Calculated properties

Compound  Space group  System  Method  Remark  Result
B interstitial at the metastable configuration of the coincidence-lattice interface between Al-terminated θ-CuAl2(001) and Ta-terminated WC-type TaN(0001)  -  A = 1.08 nm² per solute, coincidence lattice of 3:15 surface meshes, azimuthal rotation 15°, TaN strained by 0.1% and -3.7%  DFT-r2SCAN  this method missed its lab check; an idealized interface, with no sites tried inside the TaN; the clean interface may be only metastable; the fracture surfaces are metastable; the host has moments that may be an artifact; the conductor would break within itself first  ΔW_sep per solute atom (Rice-Wang), solute on the CuAl2 fracture surface, negative for embrittlement 0.62 eV; ΔW_sep/A, solute on the CuAl2 fracture surface 0.09 J m⁻²
heavily germanium-doped GaSb (F-43m, 1.1×10²¹ dopant atoms/cm³ on 6.25% of the antimony sites)  -  periodically repeated neutral impurity, at the pure host's r2SCAN+rVV10 lattice constants, SOC not included  DFT-r2SCAN  not checked against measurements  distance of EF below the VB edge 0.381 eV; Fermi level position below the conduction band minimum 0.824 eV
amorphous form of In2O3  -  metal atom (of those within 4 Å) whose 1s level changes most at an O vacancy (charge +2)  HSE06 on r²SCAN geometries  such values missed their lab check, which had only other elements; a learned potential made the glass; some sites aren't minima in HSE06; some sites include a lasting rearrangement of the glass  unsigned ¹¹⁵In QCC (C_Q), avg. of 29 In sites 273 MHz; minimum magnitude of the ¹¹⁵In quadrupolar coupling constant C_Q over 29 In sites 113 MHz; largest absolute ¹¹⁵In quadrupole coupling constant C_Q among 29 sites where the atom is In 405 MHz; spread (1 s.d.) in the absolute value of the nuclear quadrupole coupling constant C_Q of ¹¹⁵In among 29 sites where the atom is indium 78 MHz; average magnitude of C_Q = e²qQ/h for ¹¹⁵In over the 6 sites with In–O coordination number 4 290 MHz; average magnitude of C_Q = e²qQ/h for ¹¹⁵In over the 21 sites with In–O coordination number 5 280 MHz
clean (111) surface of Ir  -  reaction F* + SiMe3* → SiMe3F (ligand's removal by a reducing agent's fragment; following SiMe3F → SiMe3* + F*; the grafted Si is bonded to one Ir of the surface), 1.02 nm² slab cell  r²SCAN+rVV10  not checked against measurements  E_act 0.55 eV
monoclinic HfO2  P2_1/c  niobium–aluminum complex (Nb(Hf)–Al(Hf)), charge -1, spin 1/2, about C1 symmetry, nucleus: Nb with 7 O at 2.02 to 2.25 Å, part of the defect and with the most spin  DFT-HSE06  not checked against measurements  CQ(⁹³Nb) 113 MHz; quadrupole asymmetry parameter 0.79
Al(CH3)F* → AlF* + CH3* on Pt(111)  -  -  optB88-vdW//rev-vdW-DF2  this method puts whole depositions too far uphill; a bond is so stretched that an adsorbate may be little more than its pieces  reaction energy with each species adsorbed separately -0.38 eV
hydroxylated α-Al2O3(0001), with 15.3 bridging OH per nm²  -  band of the antisymmetric deformation of CH3 bonded to Al (4 modes per cell) at the reacting site after the step O-SiMe3* + AlMe3 → O-AlMe2* + SiMe4 (earlier: SiMe3(NMe2) binds at O-H and loses NMe2 as HNMe2), 1.4 nm² cell  rev-vdW-DF2  not checked against measurements; the product may have lower forms  IR intensity per cell with the field normal to the surface 4.4 km/mol
zinc-blende InP  F-43m  C on P's site next to a vacancy of P, charge +1, spin 1/2, about Cs symmetry, nucleus: P with 4 In at 2.54 to 2.59 Å, 2.54 Å from the atom with the most spin, mean of 2 alike  DD-PBE0 on HSE06 geometries  this charge is never the stable one; the isotropic part lacks core polarization  isotropic ³¹P hyperfine coupling constant 20.5 MHz; ³¹P dipolar HFC A_dip (A∥ = A_iso + 2A_dip) 8.79 MHz
the aqueous oxidation of the Si-Si bond of SiH(SiH3)F-SiH3 (a cluster model of silicon) by H2O2 with HCl  -  3 further explicit waters, etchant at 1 mol/L, its parts already together, multistep oxidation  PBE0-D3(BJ)/SMD//B3LYP-D4  this method missed its lab check; the change with temperature is unreliable  log10 of the per-bond transition state theory rate in s⁻¹ at 80 °C with 1 M preformed etchant complex -1.9
zinc-blende SiC  -  carbon–carbon complex (C(Si)–C(Si)), polytype 3C, total charge Q = +2, local symmetry Cs  DFT-r2SCAN  the structure may be metastable in r2SCAN  d_min(C–C) at the defect 1.482 angstrom; mean distance from C to 3 C neighbours (for the defect's C with the longer distance to its nearest C) 1.529 Å; total spin moment m_spin 0 μ_B
O interstitial in an amorphous Ga-Zn mixed oxide (Ga:Zn = 1:1 by moles of metal)  -  site whose relaxed q = 0 state is a peroxy group, bonds in Å: first O to Ga 1.93 and Zn 2.02, second O to Zn 1.96 and 1.96  DFT-r2SCAN  a learned potential made the glass; not checked against measurements, and a related check on crystals missed; a single hole may be bound too weakly; one site in one model; may include the glass's own relaxation  defect correlation energy U_eff 0.02 eV
gaseous NbPhF4  -  name: tetrafluoro(phenyl)niobium  binary-encounter-Bethe (BEB) theory on Hartree-Fock orbitals with an ωB97M-V threshold  not checked against measurements  total ionization cross section at an incident electron energy of 10 eV 0.0501 Å²; total ionization cross section at an incident electron energy of 12 eV 0.637 Å²; total ionization cross section at an incident electron energy of 15 eV 1.70 Å²; total ionization cross section at an incident electron energy of 20 eV 4.37 Å²; total ionization cross section at an incident electron energy of 30 eV 10.1 Å²; total ionization cross section at an incident electron energy of 50 eV 15.7 Å²
reaction IrCl(CO)3* → IrCl(CO)2* + CO* on Si-terminated IrSi(011) (axes b < a < c) precovered with 7.6 Cl per nm²  -  simulation cell of 1.57 nm² in the surface plane  harmonic transition-state theory on r²SCAN+rVV10//rev-vdW-DF2  the same calculation in rev-vdW-DF2 missed its lab check on clean surfaces' barriers; the layer rearranges into a higher form than its reference, and a lower one may exist; may be too fast, as any rise to the separated fragments isn't counted  log10 of the reactive uptake coefficient at 300 °C, excluding site blocking by the layer -1.0
oxygen vacancy (V_O) in amorphous indium titanium oxide with In:Ti = 5:1  -  site-averaged, EF at the CBM, relative to ½O2  DFT-r2SCAN  a learned potential made the glass; not checked against measurements; single trapped electrons weren't searched, and may be lower in hybrids; some of its traps are shallow in r2SCAN, and may ionise in a larger cell  formation energy in charge state 0 3.66 eV
low-density amorphous structure of InGaZnO4 at 5.53 grams per cubic centimetre  -  O atom (neighbours Ga at 1.79 Å (which has 4 O), Zn at 2.02 Å (4 O), In at 2.10 Å (6 O)), quenched, defect-free, sample ID 8, 1 eV broadening applied, energy calibrant: measured ZnO peak  LAK with a full core hole on r²SCAN geometries  not checked against measurements; a learned potential made the glass  O K-edge absorption intensity at the top of peak 1 of 3 (as a cross section) 1.07 Mb; oxygen K-edge photoabsorption cross section at peak 2 of 3 0.74 Mb; σ_peak (O K-edge XAS, peak 3 of 3) 0.37 Mb
β-Si3N4 (0001) surface with NH2 and NH densities of 6.0 and 6.0 nm⁻², respectively  -  reaction N-H* + VO(OiPr)3 → N-VO(OiPr)2* + iPrOH (first ligand exchange), 1.50 nm² slab cell  ωB97M-V//r²SCAN+rVV10  r2SCAN+rVV10 missed its lab check on barriers  activation barrier relative to the adsorbed state 1.17 eV; relative energy of the transition state (zero = separated reactants) 0.20 eV; Eb,rev referenced to the adsorbed products 0.87 eV; overall energy barrier including desorption (largest rise from any state to a later one) 1.17 eV